First-principles data

Task: estimate the HSE06 hybrid DFT result for HgGa<sub>2</sub>Se<sub>3</sub> (#11).
Answer: electron complexity factor (HSE06) 4.8, effective mass m* of electrons along the axis of smallest mass from the HSE06 hybrid functional 0.18 m_e, minimum vertical separation between the two lowest conduction bands near the CBM (HSE06) 0.10 eV, assured HSE06 conduction-band complexity factor 4.8, assured electron density-of-states effective mass (HSE06) 1.12 m_e and min[E<sub>CB2</sub>(k) − E<sub>CB1</sub>(k)] for k near the CBM (HSE06, up to 5 eV) 0.10 eV

Task: estimate the HSE06 hybrid DFT result for Ca<sub>4</sub>ZnO<sub>5</sub> (#79).
Answer: electron complexity factor (HSE06) 1, effective mass m* of electrons along the axis of smallest mass from the HSE06 hybrid functional 0.42 m_e, maximum eigenvalue of the electron effective mass tensor at the HSE06 level 0.44 m_e, minimum vertical separation between the two lowest conduction bands near the CBM (HSE06) 2.22 eV, assured HSE06 conduction-band complexity factor 1 and assured electron density-of-states effective mass (HSE06) 0.42 m_e

Q: What does HSE06 hybrid DFT give for Zn2GeS4 (I-42m)?
A: The electron complexity factor (HSE06) is 0.9, the effective mass m* of electrons along the axis of smallest mass from the HSE06 hybrid functional is 0.30 m_e, the maximum eigenvalue of the electron effective mass tensor at the HSE06 level is 0.40 m_e, the minimum vertical separation between the two lowest conduction bands near the CBM (HSE06) is 0.72 eV, the assured HSE06 conduction-band complexity factor is 0.9 and the assured electron density-of-states effective mass (HSE06) is 0.31 m_e.

Q: What does HSE06 hybrid DFT give for orthorhombic ZnGeN<sub>2</sub> (#33)?
A: The electron complexity factor (HSE06) is 1, the effective mass m* of electrons along the axis of smallest mass from the HSE06 hybrid functional is 0.21 m_e, the maximum eigenvalue of the electron effective mass tensor at the HSE06 level is 0.24 m_e, the minimum vertical separation between the two lowest conduction bands near the CBM (HSE06) is 2.48 eV, the assured HSE06 conduction-band complexity factor is 1 and the assured electron density-of-states effective mass (HSE06) is 0.22 m_e.

Q: What does HSE06 hybrid DFT give for Mg<sub>2</sub>SnGeP<sub>4</sub> (#82)?
A: The electron complexity factor (HSE06) is 1.7, the effective mass m* of electrons along the axis of smallest mass from the HSE06 hybrid functional is 0.41 m_e, the maximum eigenvalue of the electron effective mass tensor at the HSE06 level is 0.49 m_e, the minimum vertical separation between the two lowest conduction bands near the CBM (HSE06) is 0.10 eV, the assured HSE06 conduction-band complexity factor is 1.1 and the assured electron density-of-states effective mass (HSE06) is 0.42 m_e.

Task: estimate the HSE06 hybrid DFT result for BaBi2O4 (C2/m).
Answer: electron complexity factor (HSE06) 3.1, effective mass m* of electrons along the axis of smallest mass from the HSE06 hybrid functional 0.26 m_e, maximum eigenvalue of the electron effective mass tensor at the HSE06 level 2.78 m_e, minimum vertical separation between the two lowest conduction bands near the CBM (HSE06) 0.43 eV, assured HSE06 conduction-band complexity factor 3.1 and assured electron density-of-states effective mass (HSE06) 1.04 m_e

Q: What does HSE06 hybrid DFT give for Ga<sub>2</sub>Sn<sub>2</sub>S<sub>5</sub> (#33)?
A: The electron complexity factor (HSE06) is 2.9, the effective mass m* of electrons along the axis of smallest mass from the HSE06 hybrid functional is 0.33 m_e, the maximum eigenvalue of the electron effective mass tensor at the HSE06 level is 2.81 m_e, the minimum vertical separation between the two lowest conduction bands near the CBM (HSE06) is 0.02 eV, the assured HSE06 conduction-band complexity factor is 2.9 and the assured electron density-of-states effective mass (HSE06) is 1.08 m_e.

Q: What does HSE06 hybrid DFT give for BaLaCuTe3 (Pnma)?
A: The electron complexity factor (HSE06) is 1.1, the effective mass m* of electrons along the axis of smallest mass from the HSE06 hybrid functional is 0.29 m_e, the maximum eigenvalue of the electron effective mass tensor at the HSE06 level is 0.74 m_e, the minimum vertical separation between the two lowest conduction bands near the CBM (HSE06) is 0.37 eV, the assured HSE06 conduction-band complexity factor is 1.1 and the assured electron density-of-states effective mass (HSE06) is 0.52 m_e.

Task: estimate the HSE06 hybrid DFT result for InGeSe (#166).
Answer: electron complexity factor (HSE06) 0.9, effective mass m* of electrons along the axis of smallest mass from the HSE06 hybrid functional 0.08 m_e, maximum eigenvalue of the electron effective mass tensor at the HSE06 level 0.08 m_e, minimum vertical separation between the two lowest conduction bands near the CBM (HSE06) 0.87 eV, assured HSE06 conduction-band complexity factor 0.9 and assured electron density-of-states effective mass (HSE06) 0.08 m_e

Q: What does HSE06 hybrid DFT give for V<sub>3</sub>MoO<sub>6</sub> (#146) (remark: without spin-orbit coupling)?
A: The electron complexity factor (HSE06) is 0.8, the effective mass m* of electrons along the axis of smallest mass from the HSE06 hybrid functional is 2.74 m_e, the maximum eigenvalue of the electron effective mass tensor at the HSE06 level is 4.08 m_e, the minimum vertical separation between the two lowest conduction bands near the CBM (HSE06) is 0.64 eV, the assured HSE06 conduction-band complexity factor is 0.8 and the assured electron density-of-states effective mass (HSE06) is 2.97 m_e.

Task: estimate the HSE06 hybrid DFT result for SrZn2O3 (Cmc21).
Answer: electron complexity factor (HSE06) 1, effective mass m* of electrons along the axis of smallest mass from the HSE06 hybrid functional 0.34 m_e, maximum eigenvalue of the electron effective mass tensor at the HSE06 level 0.34 m_e, minimum vertical separation between the two lowest conduction bands near the CBM (HSE06) 2.7 eV, assured HSE06 conduction-band complexity factor 1 and assured electron density-of-states effective mass (HSE06) 0.33 m_e

Q: What does HSE06 hybrid DFT give for NbMo2O6 (P42/mnm) (remark: without spin-orbit coupling)?
A: The electron complexity factor (HSE06) is 0.9, the effective mass m* of electrons along the axis of smallest mass from the HSE06 hybrid functional is 0.84 m_e, the maximum eigenvalue of the electron effective mass tensor at the HSE06 level is 0.96 m_e, the minimum vertical separation between the two lowest conduction bands near the CBM (HSE06) is 0.50 eV, the assured HSE06 conduction-band complexity factor is 0.9 and the assured electron density-of-states effective mass (HSE06) is 0.79 m_e.

Task: estimate the HSE06 hybrid DFT result for stannite-type Cu<sub>2</sub>CdSiTe<sub>4</sub>.
Answer: electron complexity factor (HSE06) 2.2, effective mass m* of electrons along the axis of smallest mass from the HSE06 hybrid functional 0.23 m_e, maximum eigenvalue of the electron effective mass tensor at the HSE06 level 0.28 m_e, minimum vertical separation between the two lowest conduction bands near the CBM (HSE06) 0.77 eV, assured HSE06 conduction-band complexity factor 1 and assured electron density-of-states effective mass (HSE06) 0.15 m_e

Q: What does HSE06 hybrid DFT give for AgIn<sub>5</sub>Te<sub>8</sub> (#111)?
A: The electron complexity factor (HSE06) is 0.9, the effective mass m* of electrons along the axis of smallest mass from the HSE06 hybrid functional is 0.12 m_e, the maximum eigenvalue of the electron effective mass tensor at the HSE06 level is 0.16 m_e, the minimum vertical separation between the two lowest conduction bands near the CBM (HSE06) is 0.06 eV, the assured HSE06 conduction-band complexity factor is 0.9 and the assured electron density-of-states effective mass (HSE06) is 0.12 m_e.

Task: estimate the HSE06 hybrid DFT result for Cs5BiO (Immm).
Answer: electron complexity factor (HSE06) 0.9, effective mass m* of electrons along the axis of smallest mass from the HSE06 hybrid functional 0.19 m_e, maximum eigenvalue of the electron effective mass tensor at the HSE06 level 0.21 m_e, minimum vertical separation between the two lowest conduction bands near the CBM (HSE06) 1.3 eV, assured HSE06 conduction-band complexity factor 0.9 and assured electron density-of-states effective mass (HSE06) 0.19 m_e

Task: estimate the HSE06 hybrid DFT result for InSn<sub>2</sub>Br<sub>5</sub> (#140).
Answer: electron complexity factor (HSE06) 3.9, effective mass m* of electrons along the axis of smallest mass from the HSE06 hybrid functional 0.30 m_e, minimum vertical separation between the two lowest conduction bands near the CBM (HSE06) 0.41 eV, assured HSE06 conduction-band complexity factor 3.1, assured electron density-of-states effective mass (HSE06) 0.94 m_e and min[E<sub>CB2</sub>(k) − E<sub>CB1</sub>(k)] for k near the CBM (HSE06, up to 5 eV) 0.41 eV

Task: estimate the HSE06 hybrid DFT result for AgZnGaSe<sub>3</sub> (#8).
Answer: electron complexity factor (HSE06) 0.9, effective mass m* of electrons along the axis of smallest mass from the HSE06 hybrid functional 0.12 m_e, maximum eigenvalue of the electron effective mass tensor at the HSE06 level 0.15 m_e, minimum vertical separation between the two lowest conduction bands near the CBM (HSE06) 1.89 eV, assured HSE06 conduction-band complexity factor 0.9 and assured electron density-of-states effective mass (HSE06) 0.13 m_e

Task: estimate the HSE06 hybrid DFT result for Cu<sub>2</sub>HgSiTe<sub>3</sub>S (#8).
Answer: electron complexity factor (HSE06) 0.9, effective mass m* of electrons along the axis of smallest mass from the HSE06 hybrid functional 0.16 m_e, maximum eigenvalue of the electron effective mass tensor at the HSE06 level 0.31 m_e, minimum vertical separation between the two lowest conduction bands near the CBM (HSE06) 1.29 eV, assured HSE06 conduction-band complexity factor 0.9 and assured electron density-of-states effective mass (HSE06) 0.20 m_e

Task: estimate the HSE06 hybrid DFT result for Ag<sub>2</sub>MgSiS<sub>4</sub> (#121).
Answer: electron complexity factor (HSE06) 1, effective mass m* of electrons along the axis of smallest mass from the HSE06 hybrid functional 0.26 m_e, maximum eigenvalue of the electron effective mass tensor at the HSE06 level 0.28 m_e, minimum vertical separation between the two lowest conduction bands near the CBM (HSE06) 1.26 eV, assured HSE06 conduction-band complexity factor 1 and assured electron density-of-states effective mass (HSE06) 0.26 m_e